Calculated properties

HSE06-D3(BJ)//r2SCAN+rVV10 run on amorphous HfO2 with 6.7×10¹⁴ OH/cm², reaction HfCl4 → HfCl3* + Cl* at a full inhibitor layer of hexafluoroacetylacetone (enol) (bound by Hhfac + OH* → C5HO2F6* + H2O; 2.5 per nm²), less one molecule per cell,, 1.19 nm² cell (remark: not checked against measurements; one patch of a glass that a learned potential made; the reference layer relaxed to a lower form) finished: ETS − E(separated reactants) = -1.23 eV, activation barrier relative to the adsorbed state = 0.41 eV, inhibitor-induced shift in transition-state energy (inhibited minus uninhibited surface, each at its best site) = 1.14 eV, reaction energy to the adsorbed products, relative to the separated reactants = -2.05 eV
transition-state theory on r2SCAN+rVV10 run on pristine TiN(100), bis(N,N'-diisopropylacetamidinato)manganese adsorbed, 1.78 nm² cell (remark: not checked against measurements) finished: Arrhenius activation energy Ea,des for desorption of the intact molecule, T = 250 °C = 2.49 eV, log10(ν_des / s⁻¹) for desorption of the intact molecule at 250 °C = 23.6, base-10 logarithm of the rate constant for desorption of the intact molecule in s⁻¹ at 150 °C = -6.1, base-10 logarithm of the rate constant for desorption of the intact molecule in s⁻¹ at 250 °C = -0.4, base-10 logarithm of the rate constant for desorption of the intact molecule in s⁻¹ at 350 °C = 3.4, base-10 logarithm of the rate constant for desorption of the intact molecule in s⁻¹ at 450 °C = 6.2
transition-state theory on r2SCAN+rVV10 run on amorphous SiO2 with 4.1 OH per nm², MoO2Cl2 adsorbed on a full inhibitor layer of (dimethylamino)dimethyl(octyl)silane (bound by SiMe2(nOct)(NMe2) + H* → SiC10H23* + C2H7N; 2.8 per nm²), less one molecule per cell,, 1.45 nm² cell, gas at 10 Pa (remark: not checked against measurements; one patch of a glass that a learned potential made; the reference layer relaxed to a lower form; the slab has a lower form; with estimated vibrations) finished: log10 of the equilibrium fractional coverage by the intact molecule at 400 °C, ignoring reactions = -9.5
transition-state theory on rev-vdW-DF2//r2SCAN+rVV10 run on clean (0001) facet of Ru, reaction C8H17S* + H2O → OctSH + OH* at a full inhibitor layer of 1-octanethiol (bound by OctSH → C8H17S* + ½ H2; 5.7 per nm²), 1.57 nm² cell, gas at 10 Pa (remark: r2SCAN+rVV10 missed its lab check on layers' densities and losses; the loss may only thin the layer) finished: log10 of the net rate per site in s⁻¹ at 150 °C, for this reaction in the absence of competing ones = -21.3, log10 of the net rate per site in s⁻¹ at 250 °C, for this reaction in the absence of competing ones = -15.6, log10 of the net rate per site in s⁻¹ at 350 °C, for this reaction in the absence of competing ones = -12.2, log10 of the net rate per site in s⁻¹ at 450 °C, for this reaction in the absence of competing ones = -10.2
transition-state theory on optB88-vdW//r2SCAN+rVV10 run on bare W(110), (cyclopentadienyl)trimethoxohafnium adsorbed on a full inhibitor layer of acetic acid (bound by AcOH → C2H3O2* + ½ H2; 7.4 per nm²), less one molecule per cell,, 1.48 nm² cell, gas at 10 Pa (remark: not checked against measurements; with estimated vibrations) finished: log10 of the equilibrium fractional coverage by the intact molecule at 250 °C, ignoring reactions = -9.6